DFT results

Formula; Symmetry; Case; Method; Result
Nb2Ta2CN3; P3m1, No. 156; cell parameters taken from Nb2Mo2CN3; r2SCAN meta-GGA; "average nearest-neighbour interatomic distance 2.195 Å; average nearest-neighbor distance at the 6-coordinate Ta site 2.190 Å"
SrAg2PbGe; Imm2, No. 44; -; r2SCAN meta-GGA; ΔHf -0.28 eV/atom